Simulation summary

Within r²SCAN+rVV10, the etch step (*Ge)GeHCl2 + HCl(g) → *GeH + GeHCl3(g) (HCl breaking the last Ge-Ge back bond) on H/Ge(111) at a coverage of one H on every top-layer Ge atom (1.25 nm² surface cell) (remark: its k-points omit Γ, so the gap may be too wide) is found to have a theoretical pre-reaction bandgap of the thin slab with surface states of 1.49 eV, a theoretical gap between the highest occupied and lowest unoccupied levels of the thin slab at the TS, including surface states of 1.23 eV and a theoretical thin-slab band gap including surface states after the reaction step and removal of any gaseous product of 1.49 eV.